Compound & Functional & Breaking C-Cl bond distance at the TS [Å] & Absolute value of the transition-state imaginary frequency, frozen slab [1/cm] & Q_ads^TS (Bader, net) [e] & Zero-point energy contribution to the forward activation barrier [eV] \\
\hline
splitting of chemisorbed CH3Cl into adsorbed CH3 and a chlorine adatom on Si-terminated MoSi2(112) with the tetragonal structure & rev-vdW-DF2 & 2.30 & 332 & -0.35 & -0.07 \\